Computed values

r2SCAN predicts that BaN2 (I4/mmm) has an average QTAIM charge of Ba of 1.45 e and an average QTAIM charge of N of -0.73 e.
r2SCAN predicts that AgAu6Pt (P4/mmm) has a lightness (L*) of 81, a color coordinate a* of 2, a b* value of 5 and a C* of 6.